MgSnAsP (I2_12_12_1, orthorhombic) by Boltzmann equation in r2SCAN -> r2SCAN BTE coherent share of κ_lat at 300 K 0.58 %, κ_L,max/κ_L,min at 300 K (r2SCAN, BTE) 1.08, lowest directional κ_L at 300 K (r2SCAN, phonon BTE) 12.81 W m⁻¹ K⁻¹, mean relative phonon linewidth at 300 K (r2SCAN) 0.8 %, κ_l,avg (300 K, phonon BTE, r2SCAN) 13.36 W m⁻¹ K⁻¹
4H-SiC (P63mc) by Boltzmann equation in r2SCAN -> r2SCAN BTE coherent share of κ_lat at 300 K 0.00 %, κ_L,max/κ_L,min at 300 K (r2SCAN, BTE) 1.26, lowest directional κ_L at 300 K (r2SCAN, phonon BTE) 341.57 W m⁻¹ K⁻¹, mean relative phonon linewidth at 300 K (r2SCAN) 0.1 %, r2SCAN direction-averaged lattice thermal conductivity κ_L at 300 K 400.08 W m⁻¹ K⁻¹ [observed: thermal conductivity 4.9 W/(cm K) (4H, very high purity, lightly n-type)]
GeSi3 (P-4m2) by Boltzmann equation in r2SCAN -> r2SCAN BTE coherent share of κ_lat at 300 K 0.00 %, ratio of the largest to the smallest principal lattice thermal conductivity at 300 K calculated with r2SCAN 1.32, minimum over directions of the r2SCAN lattice thermal conductivity (LTC) at 300 K 69.92 W m⁻¹ K⁻¹, mean relative phonon linewidth at 300 K (r2SCAN) 0.3 %, κ_l,avg (300 K, phonon BTE, r2SCAN) 84.96 W m⁻¹ K⁻¹ [observed: Si0.75Ge0.25 (alloy, amorphous): thermal conductivity 0.76 W/(m K) (298 K, sputtered film, out-of-plane)]
KGaSb4 (Pnma) by Boltzmann equation in r2SCAN -> r2SCAN BTE coherent share of κ_lat at 300 K 5.26 %, κ_L,max/κ_L,min at 300 K (r2SCAN, BTE) 4.60, minimum over directions of the r2SCAN lattice thermal conductivity (LTC) at 300 K 0.645 W m⁻¹ K⁻¹, average phonon linewidth-to-frequency ratio at 300 K from the Boltzmann transport equation with r2SCAN 1.65 %, κ_l,avg (300 K, phonon BTE, r2SCAN) 1.42 W m⁻¹ K⁻¹
LaZnPO (P4/nmm, tetragonal) by Boltzmann equation in r2SCAN -> r2SCAN BTE coherent share of κ_lat at 300 K 2.00 %, κ_L,max/κ_L,min at 300 K (r2SCAN, BTE) 2.68, lowest directional κ_L at 300 K (r2SCAN, phonon BTE) 3.74 W m⁻¹ K⁻¹, average phonon linewidth-to-frequency ratio at 300 K from the Boltzmann transport equation with r2SCAN 2.00 %, κ_l,avg (300 K, phonon BTE, r2SCAN) 7.94 W m⁻¹ K⁻¹, average lattice thermal conductivity at 300 K for a grain size of 20 nm (r2SCAN) 3.47 W m⁻¹ K⁻¹
Mn5PdS8 (F-43m) by Boltzmann equation in r2SCAN -> r2SCAN BTE coherent share of κ_lat at 300 K 7.30 %, average phonon linewidth-to-frequency ratio at 300 K from the Boltzmann transport equation with r2SCAN 2.20 %
Ba2Ag2Te3 (C2/m, monoclinic) by Boltzmann equation in r2SCAN+rVV10 -> r2SCAN BTE coherent share of κ_lat at 300 K 30.34 %, κ_L,max/κ_L,min at 300 K (r2SCAN, BTE) 1.27, lowest directional κ_L at 300 K (r2SCAN, phonon BTE) 0.45 W m⁻¹ K⁻¹, average phonon linewidth-to-frequency ratio at 300 K from the Boltzmann transport equation with r2SCAN 7.78 %, average lattice thermal conductivity at 300 K (r2SCAN+rVV10) 0.509 W m⁻¹ K⁻¹
Cu2InAlTe4 (I-4, tetragonal) by Boltzmann equation in r2SCAN -> r2SCAN BTE coherent share of κ_lat at 300 K 0.96 %, κ_L,max/κ_L,min at 300 K (r2SCAN, BTE) 1.08, lowest directional κ_L at 300 K (r2SCAN, phonon BTE) 7.07 W m⁻¹ K⁻¹, average phonon linewidth-to-frequency ratio at 300 K from the Boltzmann transport equation with r2SCAN 1.23 %, r2SCAN direction-averaged lattice thermal conductivity κ_L at 300 K 7.43 W m⁻¹ K⁻¹
β-NaFeO2-type LiInS2 by Boltzmann equation in r2SCAN+rVV10 -> r2SCAN BTE coherent share of κ_lat at 300 K 2.00 %, κ_L,max/κ_L,min at 300 K (r2SCAN, BTE) 1.23, lowest directional κ_L at 300 K (r2SCAN, phonon BTE) 5.92 W m⁻¹ K⁻¹, average phonon linewidth-to-frequency ratio at 300 K from the Boltzmann transport equation with r2SCAN 1.20 %, κ_l,avg (300 K, phonon BTE, r2SCAN) 6.44 W m⁻¹ K⁻¹ [observed: thermal conductivity 0.076 W/(cm K)]
AgMgGaTe3 (Cm, monoclinic) by Boltzmann equation in r2SCAN -> r2SCAN BTE coherent share of κ_lat at 300 K 2.66 %, κ_L,max/κ_L,min at 300 K (r2SCAN, BTE) 1.41, lowest directional κ_L at 300 K (r2SCAN, phonon BTE) 1.91 W m⁻¹ K⁻¹, average phonon linewidth-to-frequency ratio at 300 K from the Boltzmann transport equation with r2SCAN 2.46 %, κ_l,avg (300 K, phonon BTE, r2SCAN) 2.20 W m⁻¹ K⁻¹, average lattice thermal conductivity at 300 K for a grain size of 20 nm (r2SCAN) 0.781 W m⁻¹ K⁻¹
AgCuHgSiSe4 (I-4, tetragonal) by Boltzmann equation in r2SCAN -> r2SCAN BTE coherent share of κ_lat at 300 K 16.32 %, κ_L,max/κ_L,min at 300 K (r2SCAN, BTE) 1.20, lowest directional κ_L at 300 K (r2SCAN, phonon BTE) 0.58 W m⁻¹ K⁻¹, average phonon linewidth-to-frequency ratio at 300 K from the Boltzmann transport equation with r2SCAN 5.30 %, κ_l,avg (300 K, phonon BTE, r2SCAN) 0.65 W m⁻¹ K⁻¹
LaTeCl (P4/nmm, tetragonal) by Boltzmann equation in r2SCAN+rVV10 -> r2SCAN BTE coherent share of κ_lat at 300 K 3.00 %, κ_L,max/κ_L,min at 300 K (r2SCAN, BTE) 1.32, lowest directional κ_L at 300 K (r2SCAN, phonon BTE) 3.47 W m⁻¹ K⁻¹, average phonon linewidth-to-frequency ratio at 300 K from the Boltzmann transport equation with r2SCAN 1.60 %, κ_l,avg (300 K, phonon BTE, r2SCAN) 4.22 W m⁻¹ K⁻¹
CuZn2AlSe4 (I-42m, tetragonal) by Boltzmann equation in r2SCAN -> r2SCAN BTE coherent share of κ_lat at 300 K 1.52 %, κ_L,max/κ_L,min at 300 K (r2SCAN, BTE) 1.05, lowest directional κ_L at 300 K (r2SCAN, phonon BTE) 8.21 W m⁻¹ K⁻¹, average phonon linewidth-to-frequency ratio at 300 K from the Boltzmann transport equation with r2SCAN 1.38 %, r2SCAN direction-averaged lattice thermal conductivity κ_L at 300 K 8.34 W m⁻¹ K⁻¹
SrLaMnSbO6 (Pc, monoclinic) by Boltzmann equation in r2SCAN -> r2SCAN BTE coherent share of κ_lat at 300 K 11.29 %, mean relative phonon linewidth at 300 K (r2SCAN) 2.8 %
Ba5Ta4O15 (P-3m1, trigonal) by Boltzmann equation in r2SCAN -> r2SCAN BTE coherent share of κ_lat at 300 K 13.46 %, κ_L,max/κ_L,min at 300 K (r2SCAN, BTE) 1.62, lowest directional κ_L at 300 K (r2SCAN, phonon BTE) 2.39 W m⁻¹ K⁻¹, average phonon linewidth-to-frequency ratio at 300 K from the Boltzmann transport equation with r2SCAN 1.94 %, κ_l,avg (300 K, phonon BTE, r2SCAN) 3.38 W m⁻¹ K⁻¹, average lattice thermal conductivity at 300 K for a grain size of 20 nm (r2SCAN) 2.02 W m⁻¹ K⁻¹
ordered Cd0.5Zn0.5S (P-4m2, tetragonal) by Boltzmann equation in r2SCAN -> r2SCAN BTE coherent share of κ_lat at 300 K 0.43 %, κ_L,max/κ_L,min at 300 K (r2SCAN, BTE) 1.09, lowest directional κ_L at 300 K (r2SCAN, phonon BTE) 13.31 W m⁻¹ K⁻¹, average phonon linewidth-to-frequency ratio at 300 K from the Boltzmann transport equation with r2SCAN 1.11 %, r2SCAN direction-averaged lattice thermal conductivity κ_L at 300 K 14.1 W m⁻¹ K⁻¹